Simulation summary

formula & symmetry & functional & result \\
\hline
La$_6$In$_5$Ga & Cmmm, No. 65 & r2SCAN meta-GGA & Drude plasma energy ħΩ_p 2.87 eV; Fermi velocity v$_F$ (rms) 4.65 ×10⁵ m/s; interconnect figure of merit ρλ 33.0 ×10⁻¹⁶ Ω m²; lowest plasma frequency ω$_p$ 2.79 eV; Drude plasma energy (maximum over directions) 2.95 eV; resistivity scaling figure of merit ρλ for the best axis 31.3 ×10⁻¹⁶ Ω m² \\
CaAuGaAl & Amm2, No. 38 & r2SCAN meta-GGA & Drude plasma energy ħΩ_p 4.35 eV; Fermi velocity v$_F$ (rms) 7.48 ×10⁵ m/s; interconnect figure of merit ρλ 20.6 ×10⁻¹⁶ Ω m²; lowest plasma frequency ω$_p$ 3.38 eV; Drude plasma energy (maximum over directions) 5.37 eV; resistivity scaling figure of merit ρλ for the best axis 13.9 ×10⁻¹⁶ Ω m² \\
Ni$_{21}$Sb$_2$P$_6$ & Fm$\bar{3}$m, No. 225 & r2SCAN meta-GGA & Drude plasma energy ħΩ_p 1.50 eV; Fermi velocity v$_F$ (rms) 1.32 ×10⁵ m/s; interconnect figure of merit ρλ 33.1 ×10⁻¹⁶ Ω m² \\
Ca2NiAsN & P4/mmm & r2SCAN meta-GGA & Drude plasma energy ħΩ_p 4.64 eV; Fermi velocity v$_F$ (rms) 6.15 ×10⁵ m/s; interconnect figure of merit ρλ 14.8 ×10⁻¹⁶ Ω m²; lowest plasma frequency ω$_p$ 1.78 eV; Drude plasma energy (maximum over directions) 7.64 eV; resistivity scaling figure of merit ρλ for the best axis 5.56 ×10⁻¹⁶ Ω m² \\
CuAg$_4$ & C2/m, No. 12 & r2SCAN meta-GGA & Drude plasma energy ħΩ_p 8.15 eV; Fermi velocity v$_F$ (rms) 12.5 ×10⁵ m/s; interconnect figure of merit ρλ 9.55 ×10⁻¹⁶ Ω m²; lowest plasma frequency ω$_p$ 7.84 eV; Drude plasma energy (maximum over directions) 8.46 eV; resistivity scaling figure of merit ρλ for the best axis 9.00 ×10⁻¹⁶ Ω m² \\
La$_3$CoGa$_{10}$ & Pmmm, No. 47 & r2SCAN meta-GGA & Drude plasma energy ħΩ_p 3.04 eV; Fermi velocity v$_F$ (rms) 4.66 ×10⁵ m/s; interconnect figure of merit ρλ 26.2 ×10⁻¹⁶ Ω m²; lowest plasma frequency ω$_p$ 1.79 eV; Drude plasma energy (maximum over directions) 3.59 eV; resistivity scaling figure of merit ρλ for the best axis 19.6 ×10⁻¹⁶ Ω m² \\
Y3RhAl3Sn2 & P-62m & r2SCAN meta-GGA & Drude plasma energy ħΩ_p 2.94 eV; Fermi velocity v$_F$ (rms) 5.25 ×10⁵ m/s; interconnect figure of merit ρλ 30.7 ×10⁻¹⁶ Ω m²; lowest plasma frequency ω$_p$ 2.86 eV; Drude plasma energy (maximum over directions) 3.09 eV; resistivity scaling figure of merit ρλ for the best axis 25.2 ×10⁻¹⁶ Ω m² \\
YAgAu$_2$ & Fm$\bar{3}$m, No. 225 & r2SCAN meta-GGA & Drude plasma energy ħΩ_p 6.50 eV; Fermi velocity v$_F$ (rms) 8.01 ×10⁵ m/s; interconnect figure of merit ρλ 10.2 ×10⁻¹⁶ Ω m² \\
Sr2Ir3PdSn4 & P-4m2 & r2SCAN meta-GGA & Drude plasma energy ħΩ_p 3.68 eV; Fermi velocity v$_F$ (rms) 4.12 ×10⁵ m/s; interconnect figure of merit ρλ 16.5 ×10⁻¹⁶ Ω m²; lowest plasma frequency ω$_p$ 2.11 eV; Drude plasma energy (maximum over directions) 4.25 eV; resistivity scaling figure of merit ρλ for the best axis 12.5 ×10⁻¹⁶ Ω m² \\
Ni$_4$SbAs & Imma, No. 74 & r2SCAN meta-GGA & Drude plasma energy ħΩ_p 3.75 eV; Fermi velocity v$_F$ (rms) 3.45 ×10⁵ m/s; interconnect figure of merit ρλ 12.9 ×10⁻¹⁶ Ω m²; lowest plasma frequency ω$_p$ 2.95 eV; Drude plasma energy (maximum over directions) 4.71 eV; resistivity scaling figure of merit ρλ for the best axis 8.30 ×10⁻¹⁶ Ω m² \\
Sc4SnC2Sb & P-6m2 & r2SCAN meta-GGA & Drude plasma energy ħΩ_p 4.52 eV; Fermi velocity v$_F$ (rms) 5.77 ×10⁵ m/s; interconnect figure of merit ρλ 18.5 ×10⁻¹⁶ Ω m²; lowest plasma frequency ω$_p$ 0.81 eV; Drude plasma energy (maximum over directions) 5.50 eV; resistivity scaling figure of merit ρλ for the best axis 12.7 ×10⁻¹⁶ Ω m² \\
ScPt$_6$Al & P4/mmm, No. 123 & r2SCAN meta-GGA & Drude plasma energy ħΩ_p 4.58 eV; Fermi velocity v$_F$ (rms) 4.32 ×10⁵ m/s; interconnect figure of merit ρλ 11.2 ×10⁻¹⁶ Ω m²; lowest plasma frequency ω$_p$ 4.39 eV; Drude plasma energy (maximum over directions) 4.67 eV; resistivity scaling figure of merit ρλ for the best axis 10.8 ×10⁻¹⁶ Ω m² \\
Sc$_2$Rh$_5$B$_2$P & P4/mbm, No. 127 & r2SCAN meta-GGA & Drude plasma energy ħΩ_p 3.68 eV; Fermi velocity v$_F$ (rms) 5.34 ×10⁵ m/s; interconnect figure of merit ρλ 20.6 ×10⁻¹⁶ Ω m²; lowest plasma frequency ω$_p$ 2.07 eV; Drude plasma energy (maximum over directions) 5.67 eV; resistivity scaling figure of merit ρλ for the best axis 8.85 ×10⁻¹⁶ Ω m² \\
Sr$_3$Ni$_4$Si$_4$ & Immm, No. 71 & r2SCAN meta-GGA & Drude plasma energy ħΩ_p 3.43 eV; Fermi velocity v$_F$ (rms) 4.00 ×10⁵ m/s; interconnect figure of merit ρλ 17.9 ×10⁻¹⁶ Ω m²; lowest plasma frequency ω$_p$ 2.08 eV; Drude plasma energy (maximum over directions) 4.39 eV; resistivity scaling figure of merit ρλ for the best axis 11.7 ×10⁻¹⁶ Ω m² \\
MgTi5S10 & P-1 & r2SCAN meta-GGA & Drude plasma energy ħΩ_p 2.30 eV; Fermi velocity v$_F$ (rms) 2.95 ×10⁵ m/s; interconnect figure of merit ρλ 29.1 ×10⁻¹⁶ Ω m²; lowest plasma frequency ω$_p$ 0.84 eV; Drude plasma energy (maximum over directions) 2.85 eV; resistivity scaling figure of merit ρλ for the best axis 19.4 ×10⁻¹⁶ Ω m² \\
Cs$_4$IrH$_6$ & R$\bar{3}$c, No. 167 & r2SCAN+rVV10 & Drude plasma energy ħΩ_p 2.05 eV; Fermi velocity v$_F$ (rms) 4.84 ×10⁵ m/s; interconnect figure of merit ρλ 57.7 ×10⁻¹⁶ Ω m²; lowest plasma frequency ω$_p$ 2.02 eV; Drude plasma energy (maximum over directions) 2.10 eV; resistivity scaling figure of merit ρλ for the best axis 56.2 ×10⁻¹⁶ Ω m² \\
La$_2$Pt$_4$AlSn$_3$ & P$\bar{4}$m2, No. 115 & r2SCAN meta-GGA & Drude plasma energy ħΩ_p 4.17 eV; Fermi velocity v$_F$ (rms) 5.21 ×10⁵ m/s; interconnect figure of merit ρλ 15.8 ×10⁻¹⁶ Ω m²; lowest plasma frequency ω$_p$ 2.51 eV; Drude plasma energy (maximum over directions) 4.78 eV; resistivity scaling figure of merit ρλ for the best axis 12.1 ×10⁻¹⁶ Ω m² \\
NiRh3Zn6 & P21/m & r2SCAN meta-GGA & Drude plasma energy ħΩ_p 4.34 eV; Fermi velocity v$_F$ (rms) 5.60 ×10⁵ m/s; interconnect figure of merit ρλ 15.8 ×10⁻¹⁶ Ω m²; lowest plasma frequency ω$_p$ 3.72 eV; Drude plasma energy (maximum over directions) 5.14 eV; resistivity scaling figure of merit ρλ for the best axis 10.8 ×10⁻¹⁶ Ω m² \\
Zr$_{13}$Ru$_2$ & P$\bar{1}$, No. 2 & r2SCAN meta-GGA & Drude plasma energy ħΩ_p 1.83 eV; Fermi velocity v$_F$ (rms) 1.69 ×10⁵ m/s; interconnect figure of merit ρλ 26.8 ×10⁻¹⁶ Ω m²; lowest plasma frequency ω$_p$ 1.66 eV; Drude plasma energy (maximum over directions) 2.05 eV; resistivity scaling figure of merit ρλ for the best axis 22.2 ×10⁻¹⁶ Ω m² \\
Mg$_2$RuZn$_3$ & R$\bar{3}$m, No. 166 & r2SCAN meta-GGA & Drude plasma energy ħΩ_p 3.58 eV; Fermi velocity v$_F$ (rms) 4.87 ×10⁵ m/s; interconnect figure of merit ρλ 19.8 ×10⁻¹⁶ Ω m²; lowest plasma frequency ω$_p$ 3.44 eV; Drude plasma energy (maximum over directions) 3.84 eV; resistivity scaling figure of merit ρλ for the best axis 18.1 ×10⁻¹⁶ Ω m² \\
Pt$_{12}$Cu$_3$Ga & P4/mmm, No. 123 & r2SCAN meta-GGA & Drude plasma energy ħΩ_p 4.94 eV; Fermi velocity v$_F$ (rms) 4.01 ×10⁵ m/s; interconnect figure of merit ρλ 9.12 ×10⁻¹⁶ Ω m²; lowest plasma frequency ω$_p$ 4.74 eV; Drude plasma energy (maximum over directions) 5.04 eV; resistivity scaling figure of merit ρλ for the best axis 8.60 ×10⁻¹⁶ Ω m² \\
Y2PdPtGa4 & Amm2 & r2SCAN meta-GGA & Drude plasma energy ħΩ_p 4.29 eV; Fermi velocity v$_F$ (rms) 6.00 ×10⁵ m/s; interconnect figure of merit ρλ 16.8 ×10⁻¹⁶ Ω m²; lowest plasma frequency ω$_p$ 3.84 eV; Drude plasma energy (maximum over directions) 4.82 eV; resistivity scaling figure of merit ρλ for the best axis 13.0 ×10⁻¹⁶ Ω m² \\
PdAuZnIn & F-43m & r2SCAN meta-GGA & Drude plasma energy ħΩ_p 8.48 eV; Fermi velocity v$_F$ (rms) 13.0 ×10⁵ m/s; interconnect figure of merit ρλ 8.91 ×10⁻¹⁶ Ω m² \\
Y$_2$Ag$_3$Au$_2$ & Cmmm, No. 65 & r2SCAN meta-GGA & Drude plasma energy ħΩ_p 4.44 eV; Fermi velocity v$_F$ (rms) 6.27 ×10⁵ m/s; interconnect figure of merit ρλ 16.6 ×10⁻¹⁶ Ω m²; lowest plasma frequency ω$_p$ 4.22 eV; Drude plasma energy (maximum over directions) 4.63 eV; resistivity scaling figure of merit ρλ for the best axis 15.5 ×10⁻¹⁶ Ω m² \\